Calculated properties

Y$_{2}$MnAgC in P4/mmm | r2SCAN meta-GGA | N(E$_{F}$) 0.38 per eV per atom
BaCo(PO4)2 in C2/m | r²SCAN+U | maximum spin moment within an atomic sphere 0.79 μB